Computed values

crystal & symmetry & system & functional & result \\
\hline
Ba$_2$PtAuAs$_2$ & P$\bar{6}$m2, #187 & -1.5% biaxial strain in the (11-20) plane & PET-MAD-S 1.6 (machine-learned potential) & V/N 26.2 Å³/atom \\
ordered BiTe$_{0.25}$Se$_{0.75}$ & R$\bar{3}$m, #166 & -1% biaxial strain in the (0001) plane & PET-MAD-S 1.6 (machine-learned potential) & V/N 29.6 Å³/atom \\
MgAg$_2$GeTe$_4$ & I$\bar{4}$, #82 & - & PET-MAD-S 1.6 (machine-learned potential) & G$_H$ 13.30 GPa; Young's modulus (Voigt–Reuss–Hill average) 36.11 GPa; second-order elastic constant C$_{11}$ 53.77 GPa; second-order elastic constant C$_{12}$ 37.77 GPa; second-order elastic constant C$_{13}$ 36.54 GPa; second-order elastic constant C$_{33}$ 50.15 GPa \\
Hg$_3$SeTe$_2$ & P3m1, #156 & - & r2SCAN meta-GGA & V/N 33.5 Å³/atom \\